Computed values

Within r²SCAN+rVV10, the intralayer Mo interstitial in freestanding monolayer 2H-MoS2 under 2% biaxial compressive strain (remark: the same atoms are lower as another defect; not checked against measurements) is found to have a binding energy of the free neutral atom to the sheet (positive if bound) of 0.96 eV.